First-principles data

Q: What does PBEsol give for the band of the Si-O stretch of OH bonded to Si (the higher in wavenumber of 2 such; one mode per cell) at the reacting site after the step Zn-O-H* + Hf(NMe2)4 → Zn-O-Hf(NMe2)3* + HNMe2 (earlier: ZnMe2 binds at O-H and loses Me as CH4, then H2O replaces the grafted group's Me with OH, releasing CH4) on Q³ α-cristobalite SiO₂(101) surface (4.9 SiOH nm⁻²) (supercell cross-section 1.6 nm²) (remark: such values missed their lab check in r2SCAN+rVV10; the product may have lower forms)?
A: The harmonic wavenumber is 978 cm-1.